Simulation summary

## InGaZnO<sub>4</sub> (amorphous, quench rate = 270 K/ps), O atom (bonded to 1 In, 2 Ga and 1 Zn; to 1 In, 1 Ga and 1 Zn without the defect; 2.94 Å from the defect) at interstitial H (charge -1; as a hydroxyl; nearest metals Zn at 2.6 Å, In at 2.7 Å, In at 2.7 Å, In at 2.7 Å and In at 2.9 Å)
DFT-r2SCAN results
remark: such values missed their lab check; a learned potential made the glass; it may ionize in a larger cell; metals trap two of the electrons, and in HSE06 such forms are almost never as stable as charge +1
oxygen-17 quadrupolar coupling C_Q: -2.36 MHz
asymmetry parameter of the nuclear quadrupole interaction: 0.84